First-principles data

| compound | symmetry | functional | result |
|---|---|---|---|
| PbPt3O6 | Cmmm | DFT-r2SCAN | K$_{0}$ 200 GPa |
| Cu$_{2}$MoO$_{4}$ | I$\bar{4}$ | r2SCAN+U | magnetic moment per atom 0.00 μB/atom |